Simulation summary

amorphous InGaZnO4 of low density (5.53 g/cm³), O atom (neighbours Zn at 2.09 Å (which has 4 O), In at 2.28 Å (6 O), In at 2.30 Å (6 O), In at 2.40 Å (5 O), In at 2.46 Å (5 O); H at 2.10 Å; 2.1 Å from the defect) with the most spin in its sphere at interstitial H (charge 0; as H on metal; nearest metals Zn at 1.8 Å, In at 2.2 Å, In at 3.0 Å, Zn at 3.1 Å and Zn at 3.3 Å) / r2SCAN (remark: a learned potential made the glass; the structure isn't a minimum in HSE06; this form is never the stable one in HSE06) / oxygen-17 isotropic hyperfine coupling (HFC): -77.0 MHz / smallest-magnitude ¹⁷O A-tensor principal component: -29.0 MHz / oxygen-17 principal hyperfine parameter A of intermediate magnitude: -30.0 MHz / ¹⁷O hyperfine coupling A_zz (largest-magnitude principal value): -171 MHz